Computed values

We ran HSE06 on r2SCAN geometries on an O atom (bonded to 2 In and 1 Ga at 1.84 to 2.11 Å) in a-InGaZnO4 model prepared by cooling at 3 K/ps (quenched structure 3, no defects) (remark: such values missed their lab check; a learned potential made the glass) and found that its ¹⁷O QCC (C_Q) is 6.25 MHz.